Simulation summary

Q: What does r2SCAN+D3(BJ) give for a neutral V(Se) center (next to 1 Hf and 2 Sn) in HfSnPtSe6 (Cm) (supercell size: 27 atoms, reference: pure elements)?
A: The defect formation enthalpy ΔHf is 2.07 eV.

Task: estimate the r²SCAN result for the (010) face of Ca2Mn2P2N (C2/m) (t_film = 7.4 Å) (remark: doubtful).
Answer: work function 3.88 eV

Q: What does GGA-PBEsol give for Y2Pt3AlSi4 (P-4m2) (remark: doubtful)?
A: The D(E) averaged from about 0.4 eV below to about 0.4 eV above EF is 0.272 states/eV per atom.

Task: estimate the LDA result for a neutral v(O) center (site 3 of 3) in vanadia (Fdd2) (cell size N_atoms = 28).
Answer: total magnetic moment per cell 2 Bohr magnetons and largest on-site spin moment 1.003 Bohr magnetons

Q: What does r²SCAN give for Sb substituting for Ge (site 2 of 4) in Sc2Nb3Ge3 (Amm2) (1 in 12)?
A: The lattice parameter a is 5.429 Å, the lattice constant b is 13.78 Å, the c lattice constant is 7.800 Å, the avg. dopant–NN distance (11 neighbors) is 2.949 Å and the volumetric strain based on volume per atom is 1.439 %.

Q: What does HSE06 give for IrCuO4 (I41md)?
A: The calculated band gap is 0.00 eV.

Task: estimate the HSE06 result for a film with its surfaces parallel to the (001) planes of YMnGe (approximately 14 Å thick, indexed in the ordered unit cell, with Mg on the outermost Y sites).
Answer: total magnetic moment per atom 1.29 μ_B/atom

Task: estimate the r2SCAN+rVV10 result for Tl2ReBr6 (C2/m) (remark: not the ground state).
Answer: lattice parameter a 12.49 Å, lattice constant b 7.218 Å and c lattice constant 6.061 Å

Task: estimate the GGA-PBEsol result for a Ga(Si) center (site 1 of 2) in dizirconium silicide (P31m) (site fraction 1/9).
Answer: D(E) averaged from about 0.4 eV below to about 0.4 eV above EF 0.874 states/eV per atom

Q: What does LDA give for CsRbSrSn2S4 (Cm)?
A: The formation energy per atom is -1.35 eV/atom.

Q: What does HSE06 give for the (110) face of Mg2SeTe (I-42d) (t_film = 17.5 Å)?
A: The electron affinity χ is 3.15 eV.

Task: estimate the r²SCAN result for a neutral Zn vacancy (next to 2 Se and 2 Te) in Zn4SSe2Te (Amm2) (32-atom cell).
Answer: mean outward relaxation of the nearest neighbours around the defect -0.237 Å and largest atomic shift in the host crystal 0.365 Å

Q: What does optPBE-vdW give for Y8Pt3PSe4 (R-3m)?
A: The D(E) averaged from about 0.4 eV below to about 0.4 eV above EF is 0.636 states/eV per atom.

Q: What does GGA-PBEsol give for Ta substituting for Nb in Hf2ZrNbN4 (Pmm2) (1 in 4)?
A: The D(E) averaged from about 0.4 eV below to about 0.4 eV above EF is 0.329 states/eV per atom.

Task: estimate the PET-OMat-S (machine-learned potential) result for MgLaSn (I4/mmm) (remark: without LO-TO splitting).
Answer: maximum zone-center phonon frequency (no LO-TO splitting) 209 cm⁻¹

Q: What does HSE06 give for an Al(B) center in α-molybdenum diboride (P6/mmm) (site fraction 1/16)?
A: The D(E) averaged from about 0.4 eV below to about 0.4 eV above EF is 0.372 states/eV per atom.

Q: What does GGA-PBEsol give for an Au(Pt) center in Pt2Ni3 (R-3m) (doped with 25% gold)?
A: The lattice parameter a is 2.666 Å, the c lattice constant is 31.13 Å, the avg. dopant–NN distance (12 neighbors) is 2.677 Å and the volumetric strain based on volume per atom is 1.524 %.

Q: What does GGA-PBEsol give for a neutral Si vacancy in a sheet of AlPSiS (48-atom cell, from the pure elements)?
A: The defect formation enthalpy ΔHf is 1.70 eV.

Q: What does r²SCAN give for a neutral Ca(Mg) center in Ca2MgAu (P4/mmm) (cell size N_atoms = 32)?
A: The D(E) averaged from about 0.4 eV below to about 0.4 eV above EF is 0.670 states/eV per atom.

Q: What does HSE12+SOC give for CaWO4 (P2/c)?
A: The calculated band gap is 5.54 eV.

Task: estimate the r²SCAN result for the (100) face of InAl5As6 (C2) (t_film = 6.1 Å).
Answer: ⟨dNN⟩ 2.455 Å, slab thickness between the outermost nuclei 4.757 Å and shortest interatomic distance d_min 2.428 Å

Task: estimate the r2SCAN-L result for a neutral Ar(i) center in Zr3WN6 (Cmc21) (supercell size: 40 atoms, reference: pure elements) (remark: doubtful: it includes the strain energy of another functional's geometry).
Answer: defect formation enthalpy ΔHf 7.96 eV

Task: estimate the r²SCAN result for a neutral Ni-on-Ti antisite in TiCo2NiSi2 (Pmn21) (24-atom cell).
Answer: largest atomic shift in the host crystal 0.166 Å

Task: estimate the GGA-PBEsol result for In substituting for Mg in Ba2SrMg (P4/mmm) (1 in 8).
Answer: D(E) averaged from about 0.4 eV below to about 0.4 eV above EF 1.271 states/eV per atom